formula; space group; system; theory; remark; result; expt.
SnSTe; R3m; on the lattice of WSTe; LDA; -; "density of states within about 0.2 eV of the Fermi level 0.546 states/eV per atom; mean Fermi velocity 8.309 10⁵ m/s"; -
tetragonal MnCoPd3Ni3; P-4m2; -2% biaxial strain in the (001) plane; GGA-PBE; -; "density of states within about 0.2 eV of the Fermi level 1.079 states/eV per atom; spin polarisation near the Fermi level -64.71 %; largest spin moment on one atom 3.781 μB; energy relative to the unstrained cell 7.850 meV/atom; mean in-plane stress, positive in tension -4.863 GPa"; -
rhombohedral MoNiSi4; R-3m; at 2 GPa; GGA-PBEsol; doubtful; density of states within about 0.2 eV of the Fermi level 0.255 states/eV per atom; -
Cu; Fm-3m; -; GGA-PBE; -; "density of states within about 0.2 eV of the Fermi level 0.305 states/eV per atom; mean Fermi velocity 10.89 10⁵ m/s; shear modulus (Hill average) 50.13 GPa; Young's modulus (Hill average) 134.1 GPa; elastic constant C11 172.5 GPa; elastic constant C12 120.8 GPa"; shear modulus 48.3 GPa (293 K, 99.9% purity), Young's modulus 123 GPa (approximate), C11 166.1 GPa (single crystal), C12 121.4 GPa (A1, single crystal, 298 K, adiabatic)
MgGe2SnTe5; P3m1; -1% uniaxial strain along [0001]; rev-vdW-DF2; -; "density of states within about 0.2 eV of the Fermi level 0.597 states/eV per atom; energy relative to the unstrained cell 0.244 meV/atom; uniaxial stress, positive in tension -0.352 GPa"; -
orthorhombic PtCuAsS2; Cmc21; +2.4% uniaxial strain along [010]; r2SCAN+SOC; doubtful; density of states within about 0.2 eV of the Fermi level 0.069 states/eV per atom; -
monoclinic Ge5Si2C3; Cm; at 4 GPa; GGA-PBEsol; -; density of states within about 0.2 eV of the Fermi level 0.280 states/eV per atom; -
PtAgCuAl; Pmmm; +1.6% uniaxial strain along [010], other dimensions held; optB88-vdW; -; "density of states within about 0.2 eV of the Fermi level 0.371 states/eV per atom; mean Fermi velocity 7.318 10⁵ m/s; energy relative to the unstrained cell 2.264 meV/atom; uniaxial stress, positive in tension 3.149 GPa"; -
trigonal TiVMoN3; P3m1; -; GGA-PBE; -; density of states within about 0.2 eV of the Fermi level 0.507 states/eV per atom; -
tetragonal FeCo2Ni; P4mm; on the lattice of FeCo2Pd; r²SCAN; -; "density of states within about 0.2 eV of the Fermi level 0.899 states/eV per atom; mean Fermi velocity 3.190 10⁵ m/s; spin polarisation near the Fermi level -72.67 %; largest spin moment on one atom 3.070 μB"; -
hexagonal Cr4ZnSiC2; P-6m2; +1.6% biaxial strain in the (0001) plane; GGA-PBEsol; -; "density of states within about 0.2 eV of the Fermi level 0.715 states/eV per atom; energy relative to the unstrained cell 5.175 meV/atom; mean in-plane stress, positive in tension 5.391 GPa"; -
BAlAsSb; Pmm2; +0.5% uniaxial strain along [010]; GGA-PBEsol; -; "density of states within about 0.2 eV of the Fermi level 0.068 states/eV per atom; energy relative to the unstrained cell 0.199 meV/atom; uniaxial stress, positive in tension 0.699 GPa"; -
EuMg2Bi2; P-3m1; +2.4% biaxial strain in the (0001) plane, other dimensions held; LDA; -; "density of states within about 0.2 eV of the Fermi level 0.834 states/eV per atom; spin polarisation near the Fermi level 97.19 %; largest spin moment on one atom 6.831 μB"; -
MnP-type PtGe; -; +0.8% biaxial strain in the (001) plane; GGA-PBEsol; -; "density of states within about 0.2 eV of the Fermi level 0.239 states/eV per atom; energy relative to the unstrained cell 1.354 meV/atom; mean in-plane stress, positive in tension 1.867 GPa"; -
Cr3GaB4; Pmmm; -; GGA-PBEsol; -; density of states within about 0.2 eV of the Fermi level 0.554 states/eV per atom; -
Sc2GeSi; Amm2; -; r²SCAN; -; "density of states within about 0.2 eV of the Fermi level 0.454 states/eV per atom; mean Fermi velocity 4.846 10⁵ m/s"; -
rhombohedral Ga2Te3; R-3m; -; LDA; -; density of states within about 0.2 eV of the Fermi level 0.358 states/eV per atom; -
LiAuCuIn; F-43m; -; vdW-DF-C09; -; "density of states within about 0.2 eV of the Fermi level 0.254 states/eV per atom; mean Fermi velocity 12.53 10⁵ m/s"; -
hexagonal HfNbN2; P-6m2; -; r²SCAN; -; "density of states within about 0.2 eV of the Fermi level 0.334 states/eV per atom; mean Fermi velocity 4.706 10⁵ m/s"; -
LiGaSSe; P3m1; -; PBE+D4; -; density of states within about 0.2 eV of the Fermi level 0.186 states/eV per atom; -
monoclinic Sn2PbSi5; Pm; +3.6% biaxial strain in the (001) plane; GGA-PBEsol; -; density of states within about 0.2 eV of the Fermi level 0.053 states/eV per atom; -
NiPd; R-3m; -; GGA-PBE; -; "density of states within about 0.2 eV of the Fermi level 1.666 states/eV per atom; mean Fermi velocity 2.806 10⁵ m/s; spin polarisation near the Fermi level -78.67 %; largest spin moment on one atom 0.832 μB; energy relative to the P4/mmm structure 31.31 meV/atom"; -
FeAg3; Pm-3m; -; GGA-PBE; not the ground state; "density of states within about 0.2 eV of the Fermi level 1.432 states/eV per atom; mean Fermi velocity 2.348 10⁵ m/s; spin polarisation near the Fermi level -76.53 %; largest spin moment on one atom 3.006 μB"; -
GeIn2Te4; I-4m2; at 2 GPa; GGA-PBE; -; density of states within about 0.2 eV of the Fermi level 0.508 states/eV per atom; -